Computed values

crystal & space group & case & theory & remark & result \\
\hline
clean ruthenium (0001) surface & - & reaction Hhfac → C5HF6O2* + H* (by C-H scission; Hhfac = hexafluoroacetylacetone (enol)), 10 Pa gas pressure, 1.01 nm² cell & transition-state theory on optB88-vdW//r2SCAN+rVV10 & r2SCAN+rVV10 missed its lab check on sticking probabilities; assumes that the H is carried off & log10 of the net rate per site in s⁻¹, ignoring competing reactions (150 °C) 4.2; log10 of the net rate per site in s⁻¹, ignoring competing reactions (250 °C) 4.2; log10 of the net rate per site in s⁻¹, ignoring competing reactions (350 °C) 4.2; log10 of the net rate per site in s⁻¹, ignoring competing reactions (450 °C) 4.1 \\
FeB-type YNi & Pnma & r2SCAN structure, axes b < c < a & HSE06 + Boltzmann transport with a constant relaxation time & the same calculation in r2SCAN missed its lab check on Hall coefficients for a constant mean free path; a component's sign depends on the scattering that is assumed; so anisotropic that a polycrystal's value can lie far from the mean & ordinary weak-field Hall coefficient at 295 K (negative if electron-like) (field along a) 1.57 ×10⁻¹⁰ m³/C; ordinary weak-field Hall coefficient at 295 K (negative if electron-like) (field along b) -1.27 ×10⁻¹⁰ m³/C; ordinary weak-field Hall coefficient at 295 K (negative if electron-like) (field along c) 2.52 ×10⁻¹⁰ m³/C; ordinary weak-field Hall coefficient at 295 K (negative if electron-like) (averaged over directions) 0.940 ×10⁻¹⁰ m³/C \\
otherwise H-covered Si(001)-2×1 & - & band of the antisymmetric deformation of SiH3 bonded to Ge (4 modes per cell) at the reacting site after the step Si2H6(g) → SiH3* + SiH3* (at the two atoms of one dimer (bare Ge and bare Ge)), 2.4 nm² cell & rev-vdW-DF2 & the product may have lower forms & harmonic wavenumber (intensity-weighted mean) 905 cm-1 \\
Si(001)-(2×1)-H surface with the in-plane lattice strained +1.5% from its unstrained value & - & reaction Sn (second layer) + Si (top layer) → Sn (top layer) + Si (second layer) (direct exchange between the top two layers; the two bonded atoms swap places directly, with no adatom or vacancy to help), surface cell area 2.44 nm² & HSE06-D3(BJ)//r2SCAN+rVV10 & not checked against measurements & activation barrier 2.95 eV; reverse barrier 2.84 eV \\
bond-breaking step HCOOH* → HCOO* + H* on chlorine-precovered molybdenum (110), 8.9 Cl nm⁻² & - & 1.12 nm² surface supercell & rev-vdW-DF2 & this method missed its lab check on clean surfaces' barriers; the layer rearranges into a higher form than its reference, and a lower one may exist; any barrier to entering the layer is left out & energy of the transition state relative to the gas-phase reactant 0.26 eV \\
α-quartz silicon dioxide & P3$_2$21 & Cu$_{\mathrm{i}}$, total magnetic moment 1 μB for q = 0 and 0 μB for q = -1, metastable configuration at q = 0 & HSE & one charge is never the lowest (negative U); such values missed their lab check & relaxation energy (charge 0, from the geometry of charge -1) 1.12 eV; Huang Rhys factor (charge 0, from the geometry of charge -1) 38; effective phonon energy (charge 0, along the 0/-1 configuration coordinate) 22 meV; relaxation energy (charge -1, from the geometry of charge 0) 1.20 eV; Huang Rhys factor (charge -1, from the geometry of charge 0) 45; effective phonon energy (charge -1, along the 0/-1 configuration coordinate) 21 meV \\
low-density a-InGaZnO$_4$ model with ρ = 5.24 g·cm⁻³ & - & H atom (neighbours In at 2.29 Å (which has 5 O); nearest O at 2.36 and 2.42 Å) with the most spin in its sphere at interstitial H (charge 0; as H on metal; nearest metals In at 2.3 Å, Ga at 3.1 Å, In at 3.1 Å, Zn at 3.2 Å and In at 3.2 Å) & HSE06 on r2SCAN geometries & a learned potential made the glass; this form is never the stable one in HSE06 & net s spin on the atom (in its PAW sphere) 0.333 electrons \\
MgO/BeO superlattice (rock salt, (110) orientation) & - & 1/1 cation-layer sequence, zero stress, sp. gr. P21 & HSE06 on r2SCAN+rVV10 geometries & not checked against measurements; the rock-salt cell is probably only metastable & calculated band gap 6.69 eV \\
wurtzite ZnO with Al on 8.33% of the cation sites and compensating vacancies on 4.17% of the cation sites & - & stress-free, one quasi-random Zn42Al4O48 cell & HSE & this method missed its lab check & calculated band gap (counting any defect levels) 2.42 eV \\
electron-impact fragmentation of IrFCl gas into the cation IrCl⁺ and the atomic anion F⁻ & - & - & CCSD(T)//ωB97X-D3(BJ) & not checked against measurements & thermochemical threshold energy at 0 K 10.37 eV \\
Cl-covered NiAl(110) at a coverage of 17.3 Cl atoms/nm², starting from the clean surface & - & reaction Cl(g) → Cl(surface), surface unit cell of 0.92 nm² & r2SCAN+rVV10 & this method missed its lab check; a rebuilt layer, which a real surface needn't reach & mean reaction energy (from zero up to this coverage) -3.30 eV \\
OH-terminated m-HfO$_2$($\bar{1}$11) (terminal OH: 2.3 nm⁻², bridging OH: 2.3 nm⁻²) & - & Hf atom (in C5H6HfO; bonded to O and 5 C, and to 3 O of the surface) of the adsorbed product of the step (O)2Hf(C5H5)(NMe2)* + H2O → (O)2Hf(C5H5)(OH)* + HNMe2 (earlier: HfCp(NMe2)3 binds at O-H and loses NMe2 as HNMe2, then the grafted group loses NMe2 as HNMe2 to another O-H), coverage = 0.76/nm2 & PBEsol ΔSCF on r2SCAN+rVV10 geometries & its lab check passed, but had no case like this; its calibration, in a metal, may not carry over; the product may have lower forms; less sure for a transition metal in a compound & core-level Hf 4f7/2 binding energy (from the vacuum level of the adsorbate-free surface, calibrated to one measured line) 20.85 eV \\
bare TiSi$_2$(001) in the C54 phase & - & reaction MoCl5 → MoCl4* + Cl* at a full inhibitor layer of trimethoxy(propyl)silane (bound by Si(nPr)(OMe)3 → SiC5H13O2* + CH3O*; 1.3 per nm²), 1.57 nm² surface unit cell & r2SCAN+rVV10 & an unconfirmed saddle; other bonds change too; the inhibitors move aside, over an unknown barrier; the slab has a lower form & reacting Mo-Cl distance at the transition state 2.76 Å; reacting Mo-Si distance at the transition state 2.57 Å; reacting Cl-Ti distance at the transition state 2.60 Å \\
Ti segregated to the coincidence interface between Ru(0001) and TiN(001) & - & solute at the most compressed of the Ru sites, 1.01 nm² of interface per solute, matching 16:11 surface unit cells, rotated 4.3°, TiN at 3.1% and -0.2% strain & r²SCAN & not checked against measurements; an idealized interface, with no sites tried inside the TiN & segregation energy from a substitutional site in bulk Ru (negative if bound) -0.29 eV \\
amorphous oxide of Ga and Zn in the atomic ratio 1:1 & - & O atom (bonded to 1 Ga and 2 Zn; 2.53 Å from the defect) at interstitial H (charge -1; as H on metal; nearest metals Ga at 1.6 Å, Zn at 2.4 Å, Ga at 3.0 Å, Ga at 3.2 Å and Zn at 3.3 Å) & LAK on r2SCAN geometries & such values missed their lab check; a learned potential made the glass; usually not the lowest form at this charge & quadrupole coupling C_Q of ¹⁷O 5.13 MHz \\
zincite (zinc(II) oxide) & - & Mg$_{\mathrm{Zn}}$-Sn$_{\mathrm{Zn}}$ pair, charge +2, atom: O with 1 Sn at 1.98 Å, 1 Mg at 2.03 Å and 2 Zn at 2.08 to 2.09 Å, 2.0 Å from the defect & HSE06 ΔSCF on r2SCAN geometries & such values missed their lab check & core-level O 1s binding-energy shift (relative to the perfect crystal) 1.98 eV \\